Computed values

Calculations on SrRhPdSn2 in P4/nmm, tetragonal with r2SCAN meta-GGA yield a volume-normalised absorption cross-section of a small spherical particle in water over 400–700 nm of 29 μm²/μm³ and a volume-normalised absorption cross-section of a small spherical particle in water over 700–1350 nm of 4.9 μm²/μm³.
With r2SCAN meta-GGA, we obtain for YNbO4 (yttrium orthoniobate) in P2/c, monoclinic a dE_g/dP of 5.7 meV/GPa, a calculated volumetric deformation potential of the energy gap of -0.90 eV, a calculated volume deformation potential of the minimum direct band gap of -1.17 eV and an inverse volume compressibility of 158 GPa.
With r2SCAN meta-GGA, we obtain for VMoCoPt in Pmmm, orthorhombic a plasma frequency of 5.12 eV, a root-mean-square Fermi velocity of 5.08 ×10⁵ m/s, a resistivity–mean free path product (ρλ) of 10.0 ×10⁻¹⁶ Ω m², a lowest plasma frequency ωp of 4.60 eV, a ħω_p (max) of 5.62 eV and a ρ0λ along the best axis of 8.05 ×10⁻¹⁶ Ω m².
Calculations on SrLa2Se4 in Fd-3m, cubic with r2SCAN+rVV10 yield a per-atom electron population of the occupied La(5d) states of 1.7, a per-atom electron population of the occupied La(4f) states of 0.2, a band center ε_4f − E_VBM of occupied La states of -0.55 eV, a per-atom electron population of the occupied Se(4p) states of 4.9 and a band center ε_4p − E_VBM of occupied Se states of -1.05 eV.